HSE06 on r2SCAN geometries predicts that hexagonal SiC (4H, P6₃mc) containing 7.6×10²⁰ Sn atoms/cm³ in place of 1.56% of the C atoms (periodic array of neutral dopants, site beside 4 Si (hexagonal), at the undoped r2SCAN lattice, site symmetry 3m, no spin-orbit coupling) (remark: this method missed its lab check; another form is close in energy, and other methods may prefer it; other states lie between the host-like edges) has a computed change in the gap between the host-like VBM and CBM on doping of 0.108 eV.
HSE06 predicts that a threefold-coordinated C atom (Si_3≡C•) near the interface of SiO$_2$ on polar 4H-SiC faces (0.9 Å into the 4H-SiC from interface 2, the C face, (000-1), of 4H-SiC against SiO2) (remark: one site in one model; shallow levels aren't counted) has a favored charge state with the Fermi energy at the 4H-SiC VBM of 0.00 e and a stable charge state at the CBM of 4H-SiC of -1 e.
LDA on r2SCAN+rVV10 geometries predicts that a freestanding ZrO$_2$ membrane with (111) faces and 5 cation layers, derived from the polar oIII polymorph (Pca2_1) (polar axis c, with 2 × (OH⁻ added on the positive face and H⁺ added on the negative face) per 46 Å² cell) (remark: not checked against measurements) has a total energy of the corresponding bulk phase relative to the bulk m-phase (P21/c) of 40.1 meV per cation.
r2SCAN+rVV10 gives SiMe3(OEt) adsorbed on Si0.5Ge0.5(100)-(2×1), with one H on each dimer atom (coverage 0.82 per nm², intact) (remark: not checked against measurements; one random arrangement of the alloy) an adsorption energy E$_{ads}$ (negative = exothermic) of -0.42 eV.
rev-vdW-DF2 gives CH$_3$CH$_2$CH$_2$* → CH$_3$CHCH$_2$* + H* on Mo(321) (remark: this method missed its lab check) an activation energy from the adsorbed reactant of 0.16 eV.
GGA-PBEsol predicts that hexagonal B$_2$Ir$_3$La (#191) (r2SCAN structure) has an areal ballistic conductance for transport normal to the (0001) plane of 0.614 ×10¹⁵ S/m², an areal ballistic conductance for transport normal to the (10$\bar{1}$0) plane of 0.367 ×10¹⁵ S/m², an areal ballistic conductance for transport normal to the (11$\bar{2}$0) plane of 0.369 ×10¹⁵ S/m² and an areal ballistic conductance for transport normal to the (10$\bar{1}$1) plane of 0.565 ×10¹⁵ S/m².
LDA gives perovskite-type SrTiO$_3$ in which barium replaces 3 of the strontium atoms in 4 formula units (lowest arrangement found, stress-free, space group Pm, pseudocubic axes a ≤ b ≤ c) (remark: not checked against measurements; a lower form of the perovskite cell exists; the cell is polar, so this may be a frozen ferroelectric's response; omits the quantum motion that keeps real SrTiO3 non-polar; includes local shifts around the defects) an ionic polarization calculated from formal charges of 15.4 μC/cm².
harmonic transition-state theory on rev-vdW-DF2 gives HCO(ads) → CH(ads) + O(ads) on NiAl(110) with mixed Al/Ni termination (remark: this method missed its lab check on barriers) a log10 of the rate constant of the forward reaction in s⁻¹ at 200 °C of 6.8, a log10 of the rate constant of the forward reaction in s⁻¹ at 300 °C of 7.9, a log10 of the rate constant of the forward reaction in s⁻¹ at 400 °C of 8.6 and a log10 of the site-normalized backward rate constant in s⁻¹ at unit coverages, 300 °C of -1.0.